Computed values

| crystal | case | method | remark | defect level (+4/+3) above E_V of 4H-SiC [eV] | defect level (+4/+2) above E_V of 4H-SiC [eV] | defect level (+3/+2) above E_V of 4H-SiC [eV] |
|---|---|---|---|---|---|---|
| O vacancy with added 2 H near the interface of SiO2 on the polar faces of 4H-SiC | 0.9 Å into the amorphous SiO₂ from interface 1, the Si face (0001) of 4H-SiC against SiO₂ | r2SCAN | one site in one model; one charge is only metastable; the passivant doesn't stay bonded at the defect; the same calculation in HSE06 missed its lab check | -0.01 | -0.93 | -1.85 |